DFT results

At the r2SCAN level, Ba6AgZn5 (Cmmm) shows a λ at the reflectance dip of 630 nm and a R at the reflectance dip of 44 %. According to r2SCAN, Li₄EuN₂ (I4₁/amd, #141) has a λ at the reflectance dip of 550 nm and a R at the reflectance dip of 17 %.